Simulation summary

With r2SCAN+rVV10 with HSE06 band edges, we obtain for Ba vacancy in BaAgTeF (P4/nmm) (in the growth that favours it most) (remark: further charges may be stable) a formation energy with Fermi level at valence band top (charge -2) of 2.22 eV.

Calculations on the (01-15) surface of Ba4O3 (R-3m) (ending in Ba over O) with r2SCAN+rVV10 yield a surface energy of 0.4 J/m2.

With HSE06, we obtain for Co_i migration in monoclinic zirconia (triply positive, unpaired electrons: 2) (remark: If the spin changes on the way, to 4 unpaired electrons, the barrier in r2SCAN could be as low as 2.93 eV; this method missed its lab check) a migration barrier (within the (1 0 0) plane) of 2.81 eV.

With r2SCAN with HSE06 band edges, we obtain for a H_i center in cubic ordered Cd0.25Zn0.75Se (P-43m) (growth conditions giving the lowest defect formation energy) a formation energy with Fermi level in mid gap of 1.77 eV.

Calculations on Sr on Ag's site in Ag2Ti4O9 (C2/m) (site 4i at 0.06 0 0.16, in equilibrium with the phases into which the crystal would decompose) with r2SCAN with HSE06 band edges (remark: further charges may be stable) yield a formation energy with Fermi level in mid gap of 0.54 eV.

Calculations on monoclinic CaCo2Mn4O12 (calcium cobalt manganese oxide) (C2) with r2SCAN+U+rVV10 yield an exfoliation energy of 22.0 meV/Å², an exfoliation energy of 24 meV/atom, an exfoliation energy from a better stacking of 23.6 meV/Å² and a layer ionisation energy of 8.74 eV.

With HSE06, we obtain for the Ga_Si–Al_Si center in α-quartz silica (P3_221) (remark: the host may rearrange around Al_Si–Ga_Si(+1)) a binding energy (positive if they attract) (Al_Si(+1) + Ga_Si(0) → Al_Si–Ga_Si(+1)) of 0.75 eV.

With r2SCAN+rVV10 with HSE06 band edges, we obtain for Sn on In's site in Ba2InSbSe5 (Cmc21) (remark: further charges may be stable; By its imaginary polar vibration the perfect crystal would distort at 0 K, and these numbers are for the undistorted form) a zero phonon line (hole capture at charge -1) of 1.06 eV, a relaxation energy (hole capture at charge -1) of 0.50 eV, a mean phonon energy (hole capture at charge -1) of 15 meV, a lower bound on the Huang Rhys factor (hole capture at charge -1) of 32.4, a classical barrier to nonradiative capture (hole capture at charge -1) of 0.15 eV and an emission peak if radiative (hole capture at charge -1) of 0.55 eV.

Calculations on the (110) surface plane of triclinic C20H12Cd3N14S6 (P-1) (S (out of CS) termination above C (out of CS) and CdCN, from the bulk band edges) with HSE06 yield an electron affinity of 3.7 eV.

Calculations on a neutral V_Cu center in hexagonal SrCuAs (strontium copper arsenide) (P6_3/mmc) (Cu-rich limit) with r2SCAN yield a formation energy of -0.2 eV.

Calculations on a N_Se center in hexagonal tungsten sulfoselenide (P-6m2) (growth conditions giving the lowest defect formation energy) with r2SCAN+rVV10 with HSE06 band edges yield a formation energy with Fermi level in mid gap of 1.17 eV.

Calculations on Bi vacancy in Sr2Bi2O2Se3 (C2/m) with r2SCAN with HSE06 band edges (remark: further charges may be stable) yield a unpaired electrons (charge +1) of 0.00, a unpaired electrons (charge -2) of 1 and a unpaired electrons (charge -3) of 0.00.

With r2SCAN+rVV10 with HSE06 band edges, we obtain for Mg on Sc's site in Rb2TbScTe4 (P2/m) (in the growth that favours it most) (remark: further charges may be stable) a formation energy with Fermi level in mid gap of 0.16 eV.

Calculations on F_i migration in tetragonal Ba2F2Mn2OSe2 (I4/mmm) (ion charge: -1, path: the easiest that leads in all three directions) with r2SCAN on a learned potential's paths yield a migration barrier in all three directions of 1.93 eV.

Calculations on the (10-110) surface plane of rhombohedral TlTmS2 (thallium thulium sulfide) (R-3m) (S termination above TlTm, from the bulk band edges) with HSE06 (remark: 4f levels left out) yield an electron affinity of 3.1 eV.

With HSE06, we obtain for the (101) surface plane of tetragonal Ti2Pt2GaSb (titanium platinum gallium antimonide) (I-42d) (TiSb termination above Pt and TiGa, from the bulk band edges) an ionization energy of 4.7 eV.

With r2SCAN, we obtain for the (011) surface plane of orthorhombic Sr4Ti4O11 (strontium titanium oxide) (Amm2) (half a plane of O termination above half a plane of O, Sr2Ti2O2, O, 2 O and O) a work function of 3.3 eV.

With HSE06, we obtain for monoclinic GdIrCl6 (gadolinium iridium chloride) (C2) a calculated layer band gap of 3.96 eV.

With r2SCAN+rVV10, we obtain for the (100) surface of Ca11InSb9 (Iba2) (ending in 2 Ca over Sb, from the bulk band edges) an ionization energy of 3.8 eV.

Calculations on a Mg_Y center in monoclinic LaY3O6 (lanthanum yttrium oxide) (C2) (crystallographic site 4c, frac. coords. [0.24, 0.28, 0.74]) with HSE06 yield a transition level above valence band (+1/-1) of 0.99 eV and a transition level below conduction band (+1/-1) of 4.20 eV.

Calculations on Se on S's site next to a vacancy of Mo in 2H-MoS2 (P63/mmc) with r2SCAN (remark: Se_S–v_Mo(-3) may not be converged) yield a transition level above valence band (-2/-3) of 1.01 eV.

With HSE06, we obtain for the (01-12) surface plane of YAB (YAB) (O termination above YBO (out of YAlB2O2) and O, from the bulk band edges) an ionization energy of 8.3 eV.

Calculations on Ga_i migration in indium phosphide (singly positive) with RPA+ on HSE06's orbitals yield a migration barrier (in all three dimensions) of 1.04 eV.

Calculations on O vacancy in alpha-GaPO4 (P3121) (site 6c at 0.09 0.68 0.27) with DD-RSH-CAM (remark: further charges may be stable) yield a transition level above valence band (+2/0) of 4.54 eV and a transition level below conduction band (+2/0) of 4.99 eV.